- (0001) face of ruthenium with 25% of its hcp hollows filled by oxygen in a 2×2 superstructure, O atom (in C12H9Co2O6; bonded to C; O-C 1.14 Å; one of 2 alike) of reacted dicobalt hexacarbonyl tert-butylacetylene (split into C12H9Co2O6 (on O and Ru) and H (on Ru)), surface coverage 0.57 nm⁻²: RPBE ΔSCF on r²SCAN+rVV10 geometries (remark: not checked against measurements; other products may be lower) ΔEB(O 1s) + Φ(adsorbate-free surface), relative to gaseous Co2(CO)6(HC≡CtBu), O bonded to C -1.82 eV
- reactant adduct of the vapor-phase abstraction step RhH(CO)4 + Br → Rh(CO)4 + HBr, spin-1/2 state: PBE0-D3(BJ)//ωB97X-D3(BJ) (remark: not checked against measurements) enthalpy minus the summed enthalpies of the isolated reactants, all at 298 K -73.2 kJ mol⁻¹
- Ir replacing one Si atom at a depth of 3.5 Å in Ni-terminated δ-Ni2Si(100), b < a < c setting: BEEF-vdW on rescaled rev-vdW-DF2 geometries (remark: the same calculation in rev-vdW-DF2 missed its lab check on pure metals; the clean slab may be magnetic) E_sub (Ir replacing Si, solid Ir and Si as references) 2.70 eV
- Ti substituting for Ru at the Σ7 (321)[-111] symmetric tilt grain boundary in CsCl-type RuAl, substituting for Ru 2.7 Å from the boundary plane, one solute atom per 1.00 nm²: r2SCAN (remark: not checked against measurements) segregation energy relative to a substitutional site in bulk RuAl (negative = favorable segregation) -0.32 eV